Simulation summary

| formula | space group | system | method | result |
|---|---|---|---|---|
| W2MoCrN4 | P-6m2 | (11-20) surface, 4.2 Å film | r²SCAN | surface energy γ 2.44 J m⁻² |
| V5S4 | I4/m | Ag substituting for V (12-fold site), 1 in 15 | HSE06 | DOS within ~0.4 eV of E_F 0.429 states/eV per atom |
| MgScHf | P4/nmm | - | r²SCAN | formation energy -0.02 eV/atom |
| Zr6CN2 (10-10) | No. 162 | 19.6-Å-thick slab | GGA-PBEsol | calculated band-gap energy 0.00 eV |